{"formula": "Cr3Si-type Mo3Sn", "xc": "DFT-r2SCAN", "DOS within ~0.2 eV of EF [states/eV per atom]": 0.566}
{"formula": "Mg2PtSi", "sg": "P63/mmc", "xc": "DFT (LDA)", "formation energy [eV atom⁻¹]": -0.67}
{"formula": "Y2SSe2", "sg": "Immm", "case": "+3% biaxial strain in the (100) plane", "xc": "WC", "E_strain [meV per atom]": 16.22, "average in-plane stress (tensile positive) [GPa]": 3.191}
{"formula": "Sn2BO3Br", "sg": "P321", "xc": "optB88-vdW", "calculated lowest direct bandgap [eV]": 2.793}
{"formula": "zinc-blende Si0.5Ge0.5", "case": "+2.4% biaxial strain in the (110) plane", "xc": "PET-MAD-S 1.6 (machine-learned potential)", "lowest ω_opt(Γ) (< 0 if imaginary) [cm^-1]": 389.0, "κl,avg (300 K) [W/(m K)]": 114.3, "isotropic average of the lattice thermal conductivity tensor at 300 K in the absence of isotopic disorder [W/(m K)]": 170.1}
{"formula": "ordered Cd0.75Zn0.25S0.25Te0.75", "sg": "R3m", "xc": "TASK", "calculated band gap Eg [eV]": 1.54}
{"formula": "ordered Al0.5Ga0.5As0.75Sb0.25", "sg": "Amm2", "xc": "OFR2", "harmonic average of the effective mass of holes over crystal directions [m0]": 0.163}
{"formula": "LaY3Rh4", "sg": "Cm", "xc": "DFT-PBEsol", "polycrystalline P-wave velocity [km s⁻¹]": 4.098, "shear sound speed (polycrystalline) [km s⁻¹]": 1.852, "elastic Debye temperature θD [K]": 225.5}
{"formula": "ordered PbSi0.25Ge0.75", "sg": "P3m1", "xc": "DFT-PBEsol", "cell volume per atom [Å^3/atom]": 31.0}
{"formula": "CaAg3Si", "sg": "I4mm", "xc": "DFT-r2SCAN", "ρλ product along [001] [10⁻¹⁶ Ω m²]": 12.68}
{"formula": "Ga4Al2PSb5", "sg": "P3m1", "xc": "DFT-r2SCAN", "cell volume per atom [Å^3/atom]": 27.6}
{"formula": "ordered Na0.5Li0.5Cl0.75Br0.25", "sg": "P4/mmm", "xc": "DFT-PBEsol", "shear sound speed (polycrystalline) [km s⁻¹]": 2.615, "elastic Debye temperature θD [K]": 316.3}